First-principles data

crystal	symmetry	theory	result
LiTlBeCl6	P1	r2SCAN+rVV10	cell volume per atom 23.2 Å³/atom
TiPd2	I4/mmm	PBEsol	magnetic moment 0.00 μB per atom